At the HSE level, ScCo₃C (space group Pm3̄m, cubic) (remark: doubtful: it includes the strain energy of another functional's geometry) shows a ΔEf of 0.02 eV per atom.
At the GGA-PBEsol level, LiSc₂TaO₆ (space group R3, rhombohedral) (+2.25% (0001) biaxial strain) shows a volume per atom of 11.8 Å3/atom.
At the r2SCAN+D3(BJ) level, HgZn3S2Se2 (space group Cmm2) (remark: doubtful: it includes the strain energy of another functional's geometry) shows a ΔEf of -0.74 eV per atom.
According to MACE-MPA-0 (machine-learned potential), antiperovskite Sr₃SnO (space group Pm3̄m, cubic) (biaxially strained by +2.4% in the (001) plane, cell otherwise fixed) has an energy difference ΔE with respect to the unstrained lattice of 10.47 meV/atom and an avg. in-plane stress (+ = tension) of 2.397 GPa.
According to r²SCAN, γ'-MoC (space group P63/mmc) (at 8 GPa) (remark: without LO-TO splitting) has an ω_max(Γ) of 723 cm⁻¹.
At the PET-OMAD-S (machine-learned potential) level, NbCo2Cu (space group Fm-3m) (-1.5% biaxial strain in the (001) plane) shows a volume per atom of 12.1 Å3/atom.
At the WC level, MgCdSTe (space group P3m1, trigonal) (uniaxially strained by -0.5% along [0001]) shows a theoretical minimum direct energy gap of 0.560 eV.
At the r²SCAN level, Sc3YAlN5 (space group I4mm) shows a ΔEf of -1.86 eV per atom.
According to r²SCAN, NiZrO₃ (space group R3̄, rhombohedral) (remark: doubtful: two programs disagree under PBEsol) has a harmonic mean of the directional hole effective masses of 1.816 m_0.
At the PET-OMat-S (machine-learned potential) level, ZnCuGaAl (space group Cmme, orthorhombic) (remark: doubtful: it relaxed to a cell whose proportions differ from the given one's by over 8%) shows a bulk modulus of 73 GPa.
According to r²SCAN, TiAu2Al (space group Fm-3m) (on the lattice of TiAu2In) has an average Fermi velocity of 4.362 10⁵ m/s.
At the DFT-LDA level, InAl₇As₅Bi₃ (space group R3m, rhombohedral) (cell parameters taken from InAl₇As₅Sb₃) shows a theoretical VBM–CBM gap of 0.00 eV.
According to PET-OMat-S (machine-learned potential), CsNa₂As (space group Fm3̄m, cubic) has an elastic stiffness c11 of 35.53 GPa, an elastic stiffness c12 of 9.42 GPa and an elastic stiffness c44 of -1.95 GPa.
At the rMS-RPBEl level, SnSi₃CGe₃ (space group P3m1, trigonal) shows a theoretical VBM–CBM gap of 0.00 eV.
According to r²SCAN, ZrPd2Zn (space group P63/mmc) has a room-temperature resistivity of 21.5 micro-ohm cm.
At the HSE level, pyrite-type magnesium ditelluride (remark: doubtful: it includes the strain energy of another functional's geometry) shows a ΔEf of -0.71 eV per atom.
At the DFT-LDA level, Ge₃Sn₄ (space group R3m, rhombohedral) shows a volume per atom of 28.1 Å3/atom.
At the PET-OMat-S (machine-learned potential) level, Ba₂AgN (space group R3m, rhombohedral) (remark: without LO-TO splitting) shows an ω_max(Γ) of 316 cm⁻¹.
According to PET-OMAD-S (machine-learned potential), BaIn₂Te₄ (space group P4/nbm, tetragonal) has a ΔEf of -0.75 eV per atom.
At the BEEF-vdW level, In₃GaAs₃Sb (space group Pm, monoclinic) shows a volume per atom of 30.4 Å3/atom.
At the WC level, NiAl3 (space group Pmmm) (remark: doubtful) shows an average Fermi velocity of 7.107 10⁵ m/s.
At the DFT-LDA level, MnGe₂SeTe₂ (space group P3m1, trigonal) (remark: not the ground state) shows a volume per atom of 23.1 Å3/atom.
According to r²SCAN, Ir5CuAl4 (space group P4/mmm) has a near-Fermi-level density of states (DOS, window half-width ≈ 0.2 eV) of 0.240 states/eV per atom.
According to DFT-LDA, ScSnTe (space group P4/nmm, tetragonal) (+0.5% (001) biaxial strain) (remark: without LO-TO splitting) has an ω_max(Γ) of 202 cm⁻¹.